Calculated properties

tetragonal ordered CdTe$_{0.25}$Se$_{0.75}$ (I$\bar{4}$2m, No. 121) was studied in r2SCAN+rVV10, where its formation energy from the elements equals -0.7 eV per atom. A (110) slab of orthorhombic AlCr$_3$B$_4$ (Pmmm, No. 47) was studied in DFT-r2SCAN, where its surface energy σ equals 2.5 J/m2.